First-principles data

| Formula | Method | Remark | Result |
|---|---|---|---|
| dilute Sb in Cu (365 °C, −1.5 GPa) | DFT-PBEsol | positive pressure is hydrostatic tension | impurity–vacancy binding energy 0.483 eV; activation energy for vacancy–solute exchange 0.459 eV |
| dilute Ta in Cu (600 °C, −1.5 GPa) | DFT-PBEsol | positive pressure is hydrostatic tension | impurity–vacancy binding energy 0.0584 eV; relaxation volume of the solute 7.84 Å^3; jump attempt frequency 3.53 THz |
| dilute Nb in Cu (550 °C, −1.5 GPa) | Our DFT code (LDA) | positive pressure is hydrostatic tension | impurity–vacancy binding energy 0.199 eV; relaxation volume of the solute 8.28 Å^3; jump attempt frequency 5.53 THz; log base 10 of the solute diffusivity in square centimeters per second -14.37 |
| dilute Ga in Ag (415 °C, −1.5 GPa) | DFT-PBEsol | positive pressure is hydrostatic tension | impurity–vacancy binding energy 0.0684 eV; relaxation volume of the solute -1.81 Å^3 |
| Sb in Ag at 370 °C and −1.5 GPa | VASP (PBE) | positive pressure is hydrostatic tension | impurity–vacancy binding energy 0.289 eV; activation energy for vacancy–solute exchange 0.476 eV; relaxation volume of the solute 7.64 Å^3; log base 10 of the solute diffusivity in square centimeters per second -12.67 |
| Tl in a dilute Cu–Tl alloy at 540 °C | VASP (PBE) | - | impurity–vacancy binding energy 0.387 eV; relaxation volume of the solute 13.7 Å^3; activation energy of diffusion of the solute 1.46 eV; log base 10 of the solute diffusivity in square centimeters per second -11.08 |
| dilute Tl in Ir (745 °C, −0.3 GPa) | Our DFT code (LDA) | positive pressure is hydrostatic tension | impurity–vacancy binding energy 0.496 eV; relaxation volume of the solute 5.88 Å^3; jump attempt frequency 2.12 THz; log base 10 of the solute diffusivity in square centimeters per second -21.05 |
| dilute Au in Cu (575 °C, +0.4 GPa) | DFT-PBEsol | positive pressure is hydrostatic tension | impurity–vacancy binding energy 0.148 eV; activation energy for vacancy–solute exchange 0.810 eV; relaxation volume of the solute 6.63 Å^3 |
| dilute Sb in Au (115 °C, −1 GPa) | Our DFT code (LDA) | positive pressure is hydrostatic tension | impurity–vacancy binding energy 0.400 eV; activation energy for vacancy–solute exchange 0.533 eV; relaxation volume of the solute 7.32 Å^3; log base 10 of the solute diffusivity in square centimeters per second -17.04 |
| dilute Si in Al (265 °C, −1.5 GPa) | DFT-PBEsol | positive pressure is hydrostatic tension | impurity–vacancy binding energy 0.0627 eV; relaxation volume of the solute -2.75 Å^3; jump attempt frequency 2.34 THz |
| Ag in a dilute Al–Ag alloy at 265 °C | VASP (PBE) | - | impurity–vacancy binding energy 0.0962 eV; jump attempt frequency 1.34 THz; log base 10 of the solute diffusivity in square centimeters per second -12.39 |
| dilute Sn in Cu (380 °C, +0.6 GPa) | VASP (PBE) | positive pressure is hydrostatic tension | impurity–vacancy binding energy 0.386 eV; relaxation volume of the solute 11.8 Å^3; jump attempt frequency 3.03 THz; log base 10 of the solute diffusivity in square centimeters per second -13.43 |